Computed values

## YPt2Cu [P4/mmm], neutral antisite Y on the Pt sublattice (Y_Pt), 32-atom cell, from the pure elements
r2SCAN+SOC results
remark: doubtful: it includes the strain energy of another functional's geometry
E_f: 2.3 eV